- AlN, Zr_Al–Ti_Al, charge -1, spin 1/2, about Cs symmetry, nucleus: N with 2 Al at 1.80 Å, 1 Ti at 2.05 Å and 1 Zr at 2.09 Å, 2.09 Å from the atom with the most spin: HSE06 (remark: the ground state is unsure) a_iso(¹⁴N) -2.25 MHz, ¹⁴N anisotropic hyperfine constant b (A∥ = a + 2b) 1.20 MHz, ¹⁴N NQCC -0.99 MHz, nuclear quadrupole coupling asymmetry η 0.01, site spin magnetisation (Voronoi-cell integration) 0.040 electrons, Ns↑ − Ns↓ in the atom's PAW sphere -0.001 electrons
- GaN, Cd_Ga–Cd_Ga, charge -1, spin 1/2, about Cs symmetry, nucleus: N with 2 Ga at 1.89 Å and 2 Cd at 2.19 Å, with the most spin: PBEsol on HSE06 geometries a_iso(¹⁴N) 11.7 MHz, ¹⁴N anisotropic hyperfine constant b (A∥ = a + 2b) 17.8 MHz, ¹⁴N NQCC 2.26 MHz, site spin magnetisation (Voronoi-cell integration) 0.377 electrons